Compound  Space group  Case  Method  Remark  Electron effective mass [m_e]  measured
HgCdMg4Se6  #1  -  DFT (PBEsol)  -  0.15  -
Sn3Br4I2  P-3m1  +2% biaxial strain in the (0001) plane, other dimensions held  rev-vdW-DF2  -  0.53  -
C2H6Zn  #14  at 2 GPa  rVV10  doubtful: it relaxed to a cell whose proportions differ from the given one's by over 8%  1.20  -
BiSrPbSbO6  #216  -  MS-PBEl  -  0.31  -
double perovskite NbLa2LiO6  -  +1% uniaxial strain along [001], other dimensions held  DFT (r2SCAN)  -  2.17  -
ordered Al1.5Ga0.5Se3  #8  -  DFT (PBEsol)  -  0.38  -
Mg2Pb3Se3S2  Imm2  +1.5% uniaxial strain along [100], other dimensions held  DFT (PBEsol)  -  0.23  -
CoPTe  #198  -  DFT (r2SCAN)  -  2.61  -
Ca2AsH  #129  -  DFT (r2SCAN)  -  0.58  -
Bi3SbS3  #11  -2% biaxial strain in the (100) plane  DFT (PBEsol)  doubtful: the gap is so narrow that the bands may be inverted  0.23  -
ordered Sn0.5Ge2.5N4  #216  -  DFT (PBEsol)  -  0.17  -
Ba2SiOSe3  #11  -  DFT (PBEsol)  -  0.70  -
C10H10Br2N2  #2  at 3 GPa  DFT (LDA)  -  2.02  -
15R-SiC  -  +0.8% uniaxial strain along [1-100]  OFR2  -  0.35  unstrained SiC (15R, R3m): electron mass 1 m_e
C2N4O4S3  #15  -1% biaxial strain in the (001) plane  r2SCAN+D3(BJ)  -  2.87  -
CsAgZnSe2  Cmme  -  DFT (r2SCAN)  -  0.28  -
TaLaO4  #61  +2.4% biaxial strain in the (001) plane, other dimensions held  rev-vdW-DF2  -  0.80  -
La2MgGeO6  #148  -  DFT (r2SCAN)  -  1.78  -
SnNa2MgS4  #82  on the lattice of MgNa2SnSe4  DFT (PBEsol)  -  0.32  -
Y6ScAlN8  P2/m  -  r2SCAN+rVV10  doubtful  0.24  -
Xe  #229  +2.4% shear strain between [001] and [110]  rVV10  -  0.36  -
C4H7I2NTe2  #9  +1.2% uniaxial strain along [001]  DFT (r2SCAN)  doubtful  2.61  -
MgSn2O3  P4mm  -  r2SCAN+D3(BJ)  -  0.80  -
TlAlAu2Ti2  #115  -  DFT (LDA)  doubtful  0.58  -